DFT results

According to r2SCAN+rVV10, a B1 PbTe(110) slab (6.8 Å thick) (remark: doubtful: it includes the strain energy of another functional's geometry) has a specific surface energy of 0.62 J/m^2.

At the rev-vdW-DF2 level, Mn1 Pt1 S2 Se2 [P2/m] (remark: not the ground state) shows a total magnetic moment per atom of 0.46 Bohr magnetons per atom.

According to LDA, Ni substituting for Co in Y2CoAg [P4/mmm] (1 in 8) (remark: doubtful: it includes the strain energy of another functional's geometry) has an energy of substitution of -0.42 eV.

According to HSE06, a Mo1 Ta3 W2(100) slab [P2/m] (5.6 Å thick) has a work function φ of 3.88 eV.

At the r²SCAN level, Ag2GaBS4 [I-4] shows a harmonic mean of the directional hole effective masses of 0.847 m_e.

At the r²SCAN level, Pt substituting for Co in MgLaCoAl2 [P4/mmm] (1 in 8) shows an energy of substitution of -1.47 eV.

Experimentally, Cu3Si (phase not stated) has a formation enthalpy of -13.6 kJ/mol, or -0.0352 eV/atom. At the PET-OMAD-S (machine-learned potential) level, Cu3Si [Pm-3m] shows an E_form of -0.11 eV per atom.

At the r²SCAN level, a Mo1 Ta1 W2(110) slab [F-43m] (11.2 Å thick) shows a work function φ of 4.71 eV.

At the HSE06 level, a Co2 Ni5 Pd2(100) slab [C2/m] (10.2 Å thick) (remark: doubtful) shows a work function φ of 4.12 eV.

According to r²SCAN, a neutral Pt vacancy in MnFePtNi [Imm2] (32-atom cell, from the pure elements) (remark: doubtful: it includes the strain energy of another functional's geometry) has an E_form of 1.73 eV.

At the MS-PBEl level, an Au2 Ga1 Mg3 Y3(10-10) slab [P-62m] (19.7 Å thick) (remark: doubtful) shows an electronic density of states near the Fermi level (within about 0.2 eV) of 0.681 states/eV per atom.

According to r²SCAN, a neutral Zn antisite on the Mg site (Zn_{Mg}) in Ir1 Mg1 Zn1 [C2/m] (periodic cell with 36 atoms) has an average nearest-neighbor outward relaxation at the defect site of -0.015 Å and a maximum atomic displacement in the host lattice of 0.055 Å.

At the PBEsol level, Ni6 Pd1 W1 [P4/mmm] shows an electronic density of states near the Fermi level (within about 0.4 eV) of 1.096 states/eV per atom.

According to r²SCAN, a Sn-on-Al substitution (Sn_{Al}) (site 1 of 4) in Al7 As1 P6 [Imm2] (site fraction 1/14) has an energy of substitution of 2.35 eV.

According to HSE06, Ag1 Cu3 Ti2 [P3m1] has a theoretical bandgap energy of 0.00 eV.

According to PET-OMat-S (machine-learned potential), a neutral Al antisite on the P site (Al_{P}) in Al2 P1 Zr6 [P31m] (54-atom cell, μi = μi(pure element)) has an E_form of 2.84 eV.

At the PBEsol level, Ba1 Ga2 Mg5 [Immm] shows an electronic density of states near the Fermi level (within about 0.2 eV) of 0.414 states/eV per atom, a Hill-averaged shear modulus GH of 25.66 GPa, a VRH Young's modulus of 63.08 GPa, a polycrystalline Poisson's ratio ν (Hill average) of 0.229, a polycrystalline P-wave velocity of 4.652 km s⁻¹ and a polycrystalline shear wave velocity of 2.758 km s⁻¹.

At the PBEsol level, Al4 Co1 Ni4 Ti1 [P1] shows an electronic density of states near the Fermi level (within about 0.4 eV) of 0.563 states/eV per atom.

According to HSE06, an In2 Te3 Zr1(010) slab [C2/m] (6.4 Å thick) has a theoretical direct band gap of 0.800 eV.

According to vdW-DF-C09, a Sn-on-Bi substitution (Sn_{Bi}) (12-fold site) in Ba5 Bi2 O2 [P4/mmm] (site fraction 1/8) (remark: doubtful) has a cell spin magnetic moment of 0.000 μ_B and a maximum site-projected spin moment of 0.000 μ_B.

According to r²SCAN, a neutral La antisite on the Rh site (La_{Rh}) (6-fold site) in Au2 La3 Rh7 [C2/m] (periodic cell with 36 atoms) has an average nearest-neighbor outward relaxation at the defect site of 0.016 Å and a maximum atomic displacement in the host lattice of 0.167 Å.

At the r²SCAN level, the (110) surface of In2AsBi [I-42d] (6.9 Å film) shows an ionization potential (IP) of 4.64 eV.

At the LDA level, the (100) surface of In5As2Sb3 [C2/m] (11.9 Å film) shows a work function φ of 4.50 eV.

According to r2SCAN+SOC, S8 Sn2 Ti1 W1 [C2/m] has an electronic density of states near the Fermi level (within about 0.4 eV) of 0.386 states/eV per atom.

According to HSE06, a Co1 Ni2 Pd1(11-20) slab [R3m] (6.4 Å thick) has a maximum site-projected spin moment of 2.247 μ_B.

According to r²SCAN, Ca substituting for V in V3Co [Pm-3n] (1 in 24) has an energy of substitution of 4.35 eV.

At the LDA level, a Ga5 Mg1(110) slab [C2/m] (7.3 Å thick) shows a theoretical bandgap energy of 0.00 eV.

At the LAK level, Br7 Cs1 Lu2 [Cmmm] (remark: doubtful: it includes the strain energy of another functional's geometry) shows an E_form of -2.18 eV per atom.

According to PBEsol, a CaF2-type FeSi2(110) slab (3.8 Å thick) has a specific surface energy of 1.71 J/m^2.

According to PBEsol, Mn2 Ni6 Pt1 [C2/m] has a ρ_calc of 10.69 g/cm3, a mean nearest-neighbor separation of 2.457 Å, a lattice parameter a of 7.996 Å, a cell length b of 3.569 Å, a c-axis lattice parameter of 7.554 Å and a lattice parameter β (conventional cell) of 108.7 deg.

At the rMS-RPBEl level, a Li1 Na1 Te1(100) slab [P4/nmm] (9.0 Å thick) shows an electron affinity (EA) of 1.91 eV.

At the PBEsol level, a neutral Ca antisite on the Pt site (Ca_{Pt}) (site 1 of 2) in Ca1 Pt2 [P63/mmc] (36-atom cell, Pt-rich growth conditions) shows an E_form of 2.98 eV.